Computed values

- Sn2SiGeO8 [Pmmm]: DFT (PBEsol) hole effective mass m_h* harmonically averaged over directions 1.685 mₑ
- Zn5SSe4 [R3m], (0001) in-plane biaxial strain of +1%, no out-of-plane cell relaxation: PBE+D3(BJ) hole effective mass m_h* harmonically averaged over directions 0.261 mₑ